Relaxed structures from a DFT study of interstitial C near the interface of nitrided SiO2 on the polar faces of 4H-SiC

They can include metastable forms and reference structures, such as a clean host or a free molecule. Learned potentials proposed many of the starting structures, and made any amorphous part.

A periodic cell (C84H3N13O62Si122, charge +1, net moment 1 μB), relaxed in r2SCAN:
284
Lattice="11.0972 0 0 -0.4268 11.089 0 -0.4669 -0.38 26.8402" pbc="T T T"
C 7.983 0.702 0.548
C 2.023 2.06 0.717
C 3.283 7.288 0.696
C 0.205 7.948 0.689
C 10.126 2.94 0.801
C 6.338 6.514 0.757
N 5.002 1.379 0.929
C 1.212 5.058 0.869
N 8.372 8.786 0.892
N 5.403 9.567 0.871
N 2.446 10.25 0.946
N 10.54 10.971 0.904
N 7.092 3.608 0.978
N 4.191 4.285 0.979
N 9.248 5.823 1.012
Si 9.726 1.136 1.309
Si 5.024 7.852 1.278
Si 1.99 8.551 1.332
Si 10.043 9.289 1.297
Si 7.101 10.008 1.253
Si 1.573 0.326 1.361
Si 6.678 1.903 1.352
Si 3.754 2.589 1.363
Si 0.761 3.332 1.428
Si 8.775 4.135 1.433
Si 5.84 4.777 1.439
Si 2.941 5.515 1.428
Si 8.046 7.075 1.404
Si 4.136 10.759 1.361
Si -0.161 6.249 1.467
C 9.681 1.135 3.219
C 6.707 1.857 3.248
C 4.991 7.772 3.2
C 1.989 8.497 3.233
C 10.123 9.239 3.216
C 7.127 10.029 3.188
C 1.574 0.38 3.255
C 3.709 2.592 3.265
C 0.742 3.334 3.3
C 8.83 4.087 3.305
C 5.853 4.827 3.31
C 2.879 5.563 3.3
C -0.122 6.286 3.322
C 7.978 7.055 3.284
C 4.139 10.734 3.252
Si 8.835 10.489 3.846
Si 6.274 0.14 3.875
Si 3.283 0.87 3.891
Si 0.297 1.605 3.888
Si 8.404 2.353 3.891
Si 5.421 3.089 3.901
Si 2.45 3.828 3.916
Si 10.545 4.56 3.926
Si 7.556 5.327 3.924
Si 4.579 6.062 3.905
Si 1.588 6.786 3.907
Si 9.689 7.537 3.906
Si 6.697 8.297 3.855
Si 3.708 9.006 3.858
Si 0.719 9.741 3.873
C 6.274 0.138 5.78
C 3.287 0.874 5.792
C 0.297 1.61 5.788
C 8.409 2.351 5.791
C 5.424 3.092 5.796
C 2.442 3.833 5.808
C 10.547 4.567 5.813
C 7.558 5.32 5.811
C 4.575 6.061 5.8
C 1.585 6.79 5.803
C 9.689 7.535 5.799
C 6.694 8.281 5.768
C 3.71 9.004 5.77
C 0.725 9.742 5.778
C 8.835 10.485 5.76
Si 1.58 0.376 6.402
Si 9.687 1.116 6.399
Si 6.702 1.86 6.41
Si 3.719 2.598 6.416
Si 0.732 3.335 6.416
Si 8.834 4.08 6.414
Si 5.849 4.822 6.417
Si 2.869 5.562 6.419
Si -0.126 6.301 6.415
Si 7.977 7.049 6.411
Si 4.993 7.784 6.406
Si 2.007 8.516 6.409
Si 10.115 9.26 6.402
Si 7.126 9.998 6.396
Si 4.14 10.73 6.402
C 1.584 0.377 8.297
C 9.689 1.116 8.294
C 6.701 1.864 8.306
C 3.719 2.602 8.31
C 0.733 3.338 8.31
C 8.834 4.083 8.302
C 5.847 4.821 8.311
C 2.867 5.56 8.312
C -0.128 6.303 8.306
C 7.979 7.045 8.31
C 4.992 7.779 8.302
C 2.005 8.516 8.309
C 10.116 9.262 8.299
C 7.125 9.995 8.295
C 4.139 10.729 8.305
Si -0.12 -0.107 8.927
Si 7.978 0.629 8.922
Si 4.993 1.366 8.932
Si 2.017 2.094 8.922
Si 10.11 2.844 8.905
Si 7.13 3.592 8.931
Si 4.145 4.327 8.943
Si 1.157 5.077 8.921
Si 9.263 5.808 8.929
Si 6.27 6.548 8.934
Si 3.287 7.287 8.937
Si 0.293 8.029 8.933
Si 8.409 8.773 8.928
Si 5.418 9.497 8.933
Si 2.432 10.237 8.939
C -0.113 -0.102 10.831
C 7.975 0.632 10.819
C 4.989 1.367 10.835
C 2.019 2.09 10.825
C 10.115 2.844 10.795
C 7.138 3.597 10.834
C 1.157 5.083 10.822
C 9.266 5.807 10.837
C 6.271 6.547 10.836
C 3.281 7.284 10.841
C 0.283 8.031 10.841
C 8.409 8.78 10.828
C 5.409 9.487 10.838
C 2.429 10.228 10.85
C 4.149 4.331 10.856
Si 0.734 3.342 11.334
Si 9.689 1.119 11.418
Si 6.698 1.872 11.438
Si 8.854 4.074 11.437
Si 7.981 7.053 11.432
Si 7.11 9.996 11.445
Si 1.59 0.367 11.486
Si 3.716 2.602 11.458
Si 5.867 4.827 11.474
Si 2.864 5.568 11.459
Si -0.129 6.31 11.46
Si 4.986 7.758 11.481
Si 1.987 8.499 11.47
Si 10.111 9.28 11.463
Si 4.138 10.726 11.455
C 0.722 3.262 13.176
C 9.673 1.111 13.297
C 6.691 1.883 13.31
C 7.985 7.061 13.301
C 7.085 9.996 13.335
C 4.13 10.718 13.349
C 1.603 0.341 13.447
C 3.715 2.607 13.379
C 8.881 4.059 13.373
C 5.901 4.835 13.394
C 2.855 5.559 13.374
C -0.133 6.318 13.396
C 4.966 7.732 13.409
C 1.973 8.471 13.358
C 10.1 9.31 13.376
Si 2.403 3.841 13.843
Si 0.274 1.558 13.919
Si 8.408 2.342 13.932
Si 10.614 4.564 13.856
Si 7.637 5.348 13.938
Si 3.681 8.987 13.928
Si 8.765 10.515 13.94
Si 6.247 0.158 13.95
Si 3.323 0.875 14.012
Si 5.453 3.128 14.006
Si 9.651 7.607 13.955
Si 6.684 8.265 13.974
Si 4.572 5.987 14.052
Si 1.573 6.746 14.079
Si 0.718 9.698 14.058
C 0.835 3.682 14.917
C 0.473 2.406 15.523
O 7.942 5.464 15.547
H 6.698 8.256 15.455
O 3.483 8.946 15.55
O 3.626 0.975 15.632
O 8.39 2.175 15.566
O 8.538 10.724 15.574
N 6.29 0.408 15.691
O 4.532 5.671 15.684
N 9.497 7.784 15.666
N 5.38 3.105 15.759
N 0.735 9.423 15.806
N 1.632 6.796 15.85
Si 7.914 0.74 16.204
Si 5.05 1.464 16.304
Si 2.134 8.438 16.299
Si 8.978 6.334 16.444
H 0.412 2.261 16.592
Si 5.008 4.501 16.741
O 10.352 5.446 16.683
Si -0.624 8.784 16.699
Si 0.609 6.253 17.177
O 6.12 5.192 17.703
O 0.025 7.683 17.71
O 7.91 0.86 17.778
O 3.911 3.93 17.829
O 8.218 6.789 17.761
O 2.591 8.413 17.821
O 9.771 9.706 17.822
O 4.897 1.517 17.915
Si 6.868 6.361 18.535
O 1.153 5.653 18.6
O 5.945 7.683 18.694
O 0.266 0.667 18.834
Si 3.987 2.591 18.763
O 2.502 1.991 18.955
Si 10.006 10.475 19.226
Si 7.611 0.38 19.289
O 6.009 10.345 19.325
O 2.057 10.421 19.346
Si 2.458 8.854 19.361
Si 1.715 0.742 19.572
O 8.989 -0.264 19.787
Si 5.523 8.842 19.752
O 7.43 5.808 19.934
Si 0.675 6.37 20.028
O 3.932 8.78 20
O 7.41 1.734 20.138
O 10.135 6.209 20.106
O 1.416 7.835 20.081
O 4.616 2.805 20.222
O -0.377 9.813 20.558
Si 8.8 5.517 20.755
O 8.922 3.89 20.862
O 6.22 8.45 21.147
O 1.424 0.86 21.172
Si 7.912 2.71 21.346
O 1.188 5.652 21.389
Si 5.121 2.616 21.747
Si 0.208 10.673 21.834
O 6.54 3.388 21.9
O 5.434 1.072 22.153
O 8.568 6.139 22.217
O 7.589 10.427 22.159
O 8.643 1.837 22.501
Si 6.6 9.206 22.509
O 10.519 0.049 22.769
O 3.977 3.119 22.753
O 1.257 9.902 22.798
Si 8.963 0.328 23.003
Si 1.291 5.781 22.997
O 5.303 9.809 23.254
O 2.348 6.919 23.442
Si 5.273 0.238 23.534
O 1.826 4.37 23.547
Si 7.725 6.609 23.494
O 7.335 8.162 23.453
O 6.393 5.704 23.665
O -0.101 6.129 23.73
O 3.711 0.226 23.866
Si 3.179 3.661 24.04
Si 2.031 10.355 24.159
O 8.616 0.01 24.57
O 4.587 7.316 24.703
O 6.133 0.869 24.777
O 4.195 4.679 24.782
Si 5.294 5.859 24.83
O 8.632 6.53 24.809
Si 2.989 7.521 24.79
O 2.569 9.056 24.932
O 1.5 0.128 25.126
O 2.644 2.533 25.071
Si 10.124 6.051 25.093
O -0.059 2.156 25.209
O 8.264 2.368 25.351
Si 7.595 0.866 25.51
O 9.982 4.469 25.463
Si 1.419 1.651 25.679
Si 9.73 2.911 25.82
O 2.52 6.7 26.12
O -0.293 7.144 26.12
O 6.13 5.856 26.209
H 0.789 4.683 26.619

A periodic cell (C84H3N13O62Si122, charge +2), relaxed in r2SCAN:
284
Lattice="11.0972 0 0 -0.4268 11.089 0 -0.4669 -0.38 26.8402" pbc="T T T"
C 7.97 0.703 0.543
C 2.008 2.062 0.709
C 6.325 6.518 0.749
C 3.267 7.29 0.687
C 0.191 7.95 0.677
C 10.111 2.942 0.791
N 4.986 1.382 0.922
C 1.196 5.06 0.863
N 8.355 8.789 0.885
N 5.386 9.571 0.864
N 2.429 10.254 0.94
N 10.524 10.975 0.897
N 7.076 3.612 0.97
N 4.174 4.288 0.973
N 9.232 5.827 1.006
Si 7.085 10.012 1.242
Si 9.71 1.139 1.3
Si 6.662 1.906 1.339
Si 5.008 7.856 1.264
Si 1.974 8.554 1.319
Si 10.027 9.292 1.282
Si 4.119 10.763 1.349
Si 1.557 0.329 1.35
Si 3.737 2.592 1.351
Si 0.745 3.334 1.416
Si 8.759 4.139 1.419
Si 5.823 4.781 1.426
Si 2.925 5.518 1.418
Si 8.031 7.079 1.394
Si -0.177 6.252 1.456
C 1.556 0.385 3.249
C 9.663 1.14 3.213
C 6.688 1.863 3.24
C 4.972 7.777 3.191
C 1.97 8.502 3.225
C 10.105 9.244 3.208
C 7.108 10.034 3.181
C 4.12 10.74 3.244
C 3.69 2.597 3.257
C 0.724 3.339 3.292
C 8.811 4.092 3.296
C 5.834 4.833 3.301
C 2.86 5.568 3.293
C -0.14 6.292 3.315
C 7.961 7.061 3.277
Si 6.677 8.302 3.842
Si 3.689 9.011 3.845
Si 8.816 10.494 3.832
Si 6.255 0.145 3.861
Si 3.265 0.876 3.879
Si 0.278 1.611 3.876
Si 8.386 2.359 3.877
Si 5.402 3.094 3.887
Si 2.431 3.834 3.904
Si 10.526 4.566 3.912
Si 7.537 5.332 3.909
Si 4.56 6.068 3.893
Si 1.57 6.792 3.895
Si 9.671 7.543 3.893
Si 0.701 9.746 3.861
C 6.251 0.145 5.772
C 3.265 0.882 5.786
C 0.276 1.617 5.782
C 8.387 2.359 5.782
C 5.402 3.1 5.789
C 2.421 3.842 5.801
C 10.526 4.575 5.805
C 7.535 5.328 5.802
C 4.552 6.07 5.792
C 1.564 6.799 5.797
C 9.668 7.542 5.792
C 6.671 8.289 5.76
C 3.688 9.012 5.763
C 0.705 9.75 5.773
C 8.813 10.491 5.752
Si 1.56 0.386 6.388
Si 9.665 1.123 6.381
Si 6.679 1.866 6.392
Si 3.696 2.606 6.404
Si 0.711 3.344 6.399
Si 8.811 4.088 6.395
Si 5.825 4.831 6.4
Si 2.846 5.57 6.407
Si -0.147 6.309 6.4
Si 7.954 7.058 6.394
Si 4.97 7.792 6.394
Si 1.986 8.524 6.398
Si 10.094 9.267 6.387
Si 7.103 10.006 6.38
Si 4.118 10.736 6.388
C 1.561 0.39 8.296
C 9.665 1.126 8.285
C 6.675 1.872 8.293
C 3.693 2.612 8.307
C 0.709 3.349 8.304
C 8.807 4.093 8.291
C 5.819 4.832 8.299
C 2.841 5.57 8.309
C -0.15 6.312 8.302
C 7.953 7.057 8.298
C 4.965 7.788 8.297
C 1.982 8.526 8.309
C 10.093 9.271 8.293
C 7.1 10.005 8.287
C 4.115 10.738 8.299
Si -0.144 -0.098 8.905
Si 7.952 0.638 8.901
Si 4.969 1.375 8.917
Si 1.991 2.111 8.911
Si 10.086 2.857 8.88
Si 7.097 3.602 8.904
Si 4.12 4.339 8.933
Si 1.134 5.085 8.91
Si 9.236 5.823 8.904
Si 6.243 6.559 8.919
Si 3.263 7.293 8.934
Si 0.27 8.039 8.918
Si 8.384 8.785 8.912
Si 5.394 9.505 8.922
Si 2.409 10.248 8.925
C -0.139 -0.087 10.823
C 7.945 0.643 10.811
C 4.964 1.376 10.82
C 1.99 2.112 10.837
C 10.083 2.86 10.779
C 7.095 3.607 10.81
C 4.121 4.343 10.848
C 1.13 5.091 10.831
C 9.236 5.824 10.818
C 6.243 6.56 10.825
C 3.252 7.287 10.848
C 0.258 8.046 10.838
C 8.385 8.796 10.817
C 5.385 9.496 10.833
C 2.407 10.24 10.853
Si 0.695 3.355 11.338
Si 1.57 0.382 11.442
Si 9.654 1.135 11.368
Si 6.666 1.885 11.423
Si 8.801 4.09 11.371
Si -0.158 6.326 11.426
Si 7.948 7.072 11.414
Si 7.085 10.005 11.437
Si 4.123 10.739 11.449
Si 3.705 2.616 11.454
Si 5.832 4.843 11.461
Si 2.842 5.567 11.479
Si 4.959 7.767 11.478
Si 1.965 8.508 11.469
Si 10.082 9.291 11.452
C 9.656 1.146 13.293
C 6.67 1.898 13.298
C 3.708 2.619 13.349
C 0.682 3.353 13.287
C 8.807 4.084 13.313
C 7.955 7.087 13.282
C 7.073 10.019 13.329
C 4.116 10.73 13.341
C 5.868 4.853 13.382
C 2.83 5.54 13.402
C -0.166 6.336 13.407
C 4.941 7.745 13.408
C 1.947 8.493 13.354
C 10.08 9.334 13.366
C 1.583 0.386 13.495
Si 0.264 1.615 13.653
Si 10.5 4.601 13.665
Si 8.367 2.371 13.913
Si 7.586 5.383 13.911
Si 9.61 7.636 13.947
Si 3.663 9.004 13.924
Si 8.751 10.526 13.94
Si 6.235 0.175 13.95
Si 3.341 0.905 14.013
Si 5.429 3.145 13.999
Si 2.407 3.811 13.955
Si 6.657 8.286 13.97
Si 4.545 5.999 14.066
Si 1.57 6.757 14.074
Si 0.687 9.706 14.073
O 8.414 2.202 15.543
O 7.941 5.459 15.507
H 6.682 8.274 15.45
O 3.466 8.978 15.542
O 3.65 0.967 15.625
O 8.549 10.757 15.566
N 6.304 0.434 15.686
C 1.925 3.551 15.698
O 4.535 5.683 15.695
N 9.469 7.789 15.651
N 5.371 3.119 15.752
N 1.646 6.813 15.83
N 0.71 9.421 15.806
Si 7.922 0.77 16.204
Si 5.058 1.48 16.31
Si 2.123 8.456 16.292
Si 9.007 6.3 16.398
O 10.406 5.403 16.508
C 1.276 3.163 16.647
Si 10.458 8.76 16.704
Si 5.028 4.514 16.756
Si 0.631 6.211 17.133
H 0.76 2.835 17.522
O 6.177 5.206 17.663
O -0.007 7.617 17.673
O 7.932 0.896 17.774
O 8.326 6.688 17.77
O 2.555 8.445 17.812
O 9.783 9.687 17.833
O 4.923 1.521 17.918
O 3.995 3.952 17.901
Si 6.936 6.343 18.526
O 1.134 5.62 18.574
O 6.066 7.702 18.647
O 0.366 0.628 18.809
Si 4.051 2.597 18.807
O 2.571 1.985 19.028
Si 10.055 10.476 19.224
Si 7.651 0.402 19.294
O 6.071 10.345 19.315
Si 2.502 8.836 19.37
O 2.149 10.412 19.435
Si 1.78 0.721 19.619
Si 5.594 8.829 19.721
O 9.055 -0.196 19.778
O 7.448 5.786 19.938
O 4.001 8.712 19.933
Si 0.686 6.353 20.017
O 7.433 1.748 20.148
O 10.148 6.206 20.104
O 1.449 7.808 20.058
O 4.696 2.813 20.25
O -0.346 9.794 20.549
Si 8.819 5.51 20.766
O 8.957 3.885 20.873
O 6.262 8.435 21.127
O 1.414 0.851 21.199
Si 7.952 2.705 21.367
O 1.201 5.637 21.376
Si 5.168 2.614 21.784
Si 0.217 10.643 21.846
O 6.59 3.375 21.953
O 7.59 10.43 22.142
O 5.459 1.062 22.16
O 8.577 6.139 22.219
O 8.698 1.821 22.501
Si 6.612 9.2 22.495
O 10.525 -0.014 22.785
O 4.008 3.111 22.77
O 1.275 9.873 22.797
Si 8.976 0.305 23.006
Si 1.299 5.77 22.988
O 5.302 9.788 23.228
O 2.348 6.916 23.433
O 7.348 8.167 23.449
Si 5.277 0.215 23.53
O 1.842 4.361 23.531
Si 7.728 6.611 23.492
O 6.39 5.713 23.659
O -0.095 6.112 23.721
O 3.715 0.212 23.858
Si 3.19 3.657 24.044
Si 2.036 10.344 24.16
O 8.612 -0.007 24.57
O 4.583 7.316 24.706
O 6.127 0.841 24.78
O 4.197 4.679 24.79
Si 5.294 5.862 24.826
O 8.633 6.529 24.806
Si 2.984 7.515 24.786
O 2.566 9.049 24.945
O 1.5 0.126 25.116
O 2.643 2.53 25.071
Si 10.124 6.044 25.082
O -0.068 2.149 25.2
O 8.256 2.357 25.339
Si 7.59 0.854 25.504
O 9.974 4.464 25.457
Si 1.412 1.648 25.667
Si 9.72 2.906 25.806
O 2.508 6.689 26.114
O -0.296 7.141 26.112
O 6.133 5.861 26.205
H 0.775 4.685 26.613

A periodic cell (C84H3N13O62Si122, charge +2), relaxed in r2SCAN:
284
Lattice="11.0972 0 0 -0.4268 11.089 0 -0.4669 -0.38 26.8402" pbc="T T T"
C 7.988 0.702 0.542
C 2.027 2.059 0.715
C 3.287 7.29 0.694
C 0.209 7.949 0.689
C 10.131 2.94 0.797
C 6.344 6.515 0.755
N 5.006 1.378 0.926
C 1.216 5.058 0.867
N 8.377 8.786 0.891
N 5.407 9.567 0.868
N 2.45 10.25 0.944
N 10.544 10.971 0.901
N 7.097 3.608 0.975
N 4.195 4.285 0.977
N 9.252 5.824 1.012
Si 7.106 10.009 1.246
Si 9.73 1.136 1.302
Si 6.683 1.902 1.345
Si 5.029 7.853 1.272
Si 1.994 8.552 1.328
Si 10.047 9.289 1.292
Si 1.577 0.325 1.355
Si 3.758 2.589 1.356
Si 0.764 3.332 1.422
Si 8.779 4.135 1.427
Si 5.844 4.777 1.432
Si 2.946 5.515 1.421
Si 8.051 7.076 1.4
Si 4.14 10.759 1.355
Si -0.157 6.249 1.464
C 9.685 1.134 3.216
C 6.711 1.857 3.244
C 4.995 7.772 3.197
C 1.992 8.498 3.233
C 10.126 9.24 3.216
C 7.131 10.029 3.186
C 4.142 10.734 3.249
C 1.578 0.379 3.253
C 3.713 2.592 3.261
C 0.746 3.334 3.297
C 8.834 4.087 3.302
C 5.857 4.828 3.306
C 2.882 5.563 3.297
C -0.118 6.286 3.322
C 7.983 7.056 3.282
Si 6.701 8.297 3.849
Si 8.839 10.488 3.84
Si 6.277 0.139 3.867
Si 3.287 0.87 3.884
Si 0.3 1.605 3.88
Si 8.409 2.353 3.883
Si 5.426 3.088 3.891
Si 2.454 3.829 3.907
Si 10.549 4.56 3.919
Si 7.56 5.327 3.916
Si 4.583 6.063 3.897
Si 1.592 6.787 3.901
Si 9.693 7.538 3.901
Si 3.711 9.005 3.852
Si 0.723 9.741 3.868
C 6.276 0.136 5.778
C 3.29 0.873 5.789
C 0.301 1.609 5.785
C 8.414 2.35 5.787
C 5.429 3.091 5.791
C 2.446 3.834 5.804
C 10.551 4.568 5.81
C 7.562 5.321 5.807
C 4.578 6.062 5.796
C 1.588 6.791 5.802
C 9.693 7.535 5.798
C 6.697 8.281 5.767
C 3.712 9.003 5.77
C 0.728 9.74 5.778
C 8.838 10.483 5.76
Si 1.583 0.374 6.393
Si 9.692 1.114 6.39
Si 6.707 1.857 6.397
Si 3.724 2.598 6.402
Si 0.736 3.335 6.403
Si 8.838 4.08 6.403
Si 5.853 4.823 6.403
Si 2.872 5.563 6.407
Si -0.123 6.301 6.406
Si 7.981 7.05 6.403
Si 4.996 7.784 6.399
Si 2.009 8.515 6.406
Si 10.119 9.259 6.399
Si 7.13 9.998 6.39
Si 4.142 10.727 6.393
C 1.586 0.374 8.295
C 9.695 1.113 8.292
C 6.706 1.86 8.297
C 3.725 2.601 8.303
C 0.738 3.337 8.305
C 8.837 4.082 8.297
C 5.851 4.823 8.301
C 2.869 5.562 8.309
C -0.126 6.303 8.304
C 7.983 7.046 8.308
C 4.995 7.779 8.303
C 2.005 8.515 8.319
C 10.121 9.26 8.306
C 7.129 9.995 8.297
C 4.139 10.724 8.304
Si -0.116 -0.109 8.924
Si 7.986 0.628 8.915
Si 5.001 1.359 8.908
Si 2.02 2.09 8.901
Si 10.114 2.843 8.888
Si 7.128 3.59 8.911
Si 4.151 4.33 8.92
Si 1.158 5.078 8.906
Si 9.266 5.809 8.919
Si 6.274 6.549 8.925
Si 3.291 7.288 8.93
Si 0.293 8.024 8.937
Si 8.413 8.773 8.926
Si 5.423 9.496 8.928
Si 2.431 10.237 8.938
C -0.11 -0.101 10.842
C 7.986 0.633 10.822
C 5.002 1.351 10.815
C 2.028 2.085 10.81
C 10.115 2.843 10.784
C 7.129 3.593 10.811
C 4.155 4.332 10.842
C 1.159 5.081 10.817
C 9.267 5.807 10.832
C 6.276 6.549 10.833
C 8.414 8.782 10.832
C 5.415 9.487 10.84
C 3.286 7.291 10.85
C 0.281 8.02 10.862
C 2.423 10.23 10.869
Si 0.735 3.331 11.304
Si 9.698 1.126 11.417
Si 6.703 1.87 11.42
Si 3.74 2.587 11.39
Si 8.839 4.072 11.402
Si 2.867 5.573 11.42
Si 7.986 7.056 11.429
Si 7.117 9.999 11.445
Si 1.586 0.377 11.488
Si 5.875 4.83 11.459
Si -0.133 6.294 11.472
Si 4.996 7.761 11.483
Si 1.983 8.498 11.483
Si 10.113 9.278 11.472
Si 4.141 10.719 11.452
C 0.767 3.322 13.183
C 9.702 1.147 13.319
C 6.686 1.877 13.291
C 3.758 2.592 13.333
C 8.853 4.053 13.306
C 7.992 7.068 13.303
C 7.099 10.01 13.339
C 4.129 10.713 13.348
C 5.913 4.841 13.385
C 2.871 5.557 13.401
C -0.141 6.278 13.447
C 4.976 7.738 13.414
C 1.969 8.472 13.375
C 10.107 9.315 13.393
C 1.593 0.386 13.515
Si 2.467 3.815 13.57
Si 6.247 0.158 13.947
Si 0.294 1.663 13.913
Si 8.384 2.349 13.909
Si 10.564 4.507 13.853
Si 7.652 5.35 13.918
Si 3.684 8.984 13.938
Si 3.339 0.874 14.008
Si 5.479 3.137 13.993
Si 9.654 7.604 13.97
Si 6.697 8.275 13.979
Si 8.78 10.534 13.951
Si 4.602 5.995 14.059
Si 1.563 6.744 14.1
Si 0.715 9.707 14.089
C -0.151 3.558 15.444
O 8.338 2.186 15.543
O 8.014 5.422 15.524
H 6.712 8.263 15.46
O 3.621 1.014 15.622
O 3.489 8.951 15.56
O 8.544 10.752 15.581
N 6.275 0.406 15.686
N 5.383 3.115 15.74
O 4.558 5.69 15.686
N 9.516 7.764 15.68
C 0.122 2.387 15.844
N 0.742 9.416 15.83
N 1.643 6.784 15.869
Si 7.892 0.75 16.202
Si 5.053 1.481 16.302
Si 2.148 8.437 16.317
Si 9 6.314 16.452
H 0.12 1.773 16.741
Si 5.022 4.509 16.739
O 10.39 5.426 16.733
Si -0.621 8.774 16.719
Si 0.646 6.262 17.224
O 6.142 5.184 17.697
O 0.025 7.677 17.734
O 7.905 0.887 17.771
O 3.915 3.94 17.813
O 8.233 6.766 17.758
O 2.592 8.399 17.838
O 9.756 9.699 17.822
O 4.907 1.535 17.908
Si 6.879 6.356 18.543
O 1.19 5.66 18.634
O 5.964 7.683 18.682
O 0.295 0.653 18.777
Si 3.992 2.605 18.761
O 2.508 1.992 18.923
Si 10.013 10.484 19.218
Si 7.614 0.401 19.29
O 6.033 10.346 19.312
O 2.082 10.424 19.347
Si 2.475 8.855 19.38
Si 1.731 0.742 19.555
Si 5.547 8.842 19.747
O 9.011 -0.211 19.776
O 7.444 5.81 19.939
O 3.957 8.78 19.997
O 7.402 1.753 20.133
O 10.152 6.21 20.113
Si 0.692 6.374 20.064
O 1.43 7.842 20.103
O 4.608 2.822 20.22
O -0.366 9.829 20.542
Si 8.812 5.522 20.767
O 8.928 3.895 20.866
O 1.414 0.879 21.144
O 6.248 8.449 21.136
Si 7.909 2.722 21.349
O 1.203 5.646 21.411
Si 5.118 2.632 21.749
Si 0.212 10.691 21.826
O 6.537 3.407 21.894
O 5.436 1.089 22.146
O 7.602 10.431 22.142
O 8.578 6.151 22.222
O 8.634 1.843 22.5
Si 6.613 9.212 22.502
O 10.524 0.066 22.755
O 3.971 3.134 22.75
O 1.268 9.922 22.78
Si 8.966 0.335 22.997
Si 1.298 5.782 23.02
O 5.308 9.818 23.228
O 2.358 6.922 23.445
Si 5.279 0.245 23.523
Si 7.73 6.62 23.499
O 7.342 8.174 23.455
O 1.825 4.373 23.577
O 6.397 5.714 23.662
O -0.099 6.138 23.735
O 3.717 0.234 23.856
Si 3.186 3.666 24.051
Si 2.038 10.364 24.15
O 8.621 0.009 24.561
O 4.596 7.324 24.711
O 6.139 0.868 24.769
O 4.205 4.683 24.787
Si 5.302 5.865 24.831
O 8.634 6.54 24.815
Si 2.998 7.53 24.791
O 2.575 9.065 24.922
O 1.504 0.132 25.118
O 2.659 2.53 25.078
Si 10.124 6.055 25.096
O -0.051 2.162 25.206
O 8.271 2.367 25.346
Si 7.6 0.866 25.503
O 9.982 4.472 25.463
Si 1.425 1.653 25.675
Si 9.735 2.913 25.814
O 2.521 6.709 26.12
O -0.288 7.146 26.124
O 6.141 5.858 26.209
H 0.792 4.684 26.616
